First-principles data

compound	case	theory	remark	per-cell infrared absorption intensity for light polarized normal to the surface [km/mol]
SiO₂(101) (α-cristobalite, 4.9 single silanols/nm²)	band of the Si-O stretch of OH bonded to Ru and Si (one mode per cell) at the reacting site after the step O-Ru(C5H5)* + H2O → O-Ru(OH)* + CpH (earlier: RuCp2 binds at O-H and loses Cp as CpH), in-plane cell area of 1.6 nm²	r²SCAN+rVV10	not checked against measurements; the product may have lower forms	10